Computed values

Formula  Symmetry  Method  Remark  E_f [eV per atom]
monoclinic C14H4Se12  No. 4  LDA  doubtful: it includes the strain energy of another functional's geometry  0.68
rhombohedral Cr3Mo3Sn2  No. 148  HSE06  -  0.63
orthorhombic ordered Mg0.5Cd0.5S0.75Se0.25  No. 35  GAM  -  -0.77
tetragonal Au2HgSiSe4  No. 121  vdW-DF2  -  -0.08
rhombohedral Zr3MoC4  No. 166  BEEF-vdW  -  -0.68
orthorhombic YScO3  No. 31  MACE-MPA-0+D3(BJ) (machine-learned potential)  -  -3.64
tetragonal CrFe5Tl2  No. 139  LDA  doubtful: it includes the strain energy of another functional's geometry  0.42
GdOH  R-3m  MACE-MPA-0 (machine-learned potential)  -  -2.35
tetragonal Ba4Mg8SnBiAs6  No. 121  GAM  -  -0.17
trigonal Co2N  No. 162  PBEsol  -  -0.04
triclinic C10H10Cl2HgN6O2  No. 2  rVV10  -  -0.28
cubic YWF6  No. 225  r²SCAN  -  -3.04
orthorhombic ordered Ta0.5Nb0.5O2  No. 31  LAK  doubtful: it includes the strain energy of another functional's geometry  -2.88
trigonal Ge2SnS3  No. 164  PET-OMAD-S (machine-learned potential)  -  -0.33
rhombohedral La2Rh3Ag  No. 166  r²SCAN  -  -0.56
Zr3Rh2Pt  P4/mmm  HSE06  -  -0.94
triclinic C16H20Te2  No. 2  LDA  doubtful: it includes the strain energy of another functional's geometry  -0.04
monoclinic Rh4CoNiAl6  No. 12  MACE-MPA-0 (machine-learned potential)  -  -0.93
trigonal MgMn3Se2Te2  No. 156  PET-OMat-S (machine-learned potential)  -  -0.42
tetragonal NbAg  No. 123  LAK  -  0.40
Ni4Sn3Sb  C2/c  optPBE-vdW  doubtful: it includes the strain energy of another functional's geometry  -0.23
tetragonal CaMgTl2Al  No. 119  r²SCAN  -  -0.19
orthorhombic CsHgZn3As3  No. 25  PBEsol  -  -0.18
cubic FePd  No. 221  SevenNet-l3i5 (machine-learned potential)  not the ground state  0.00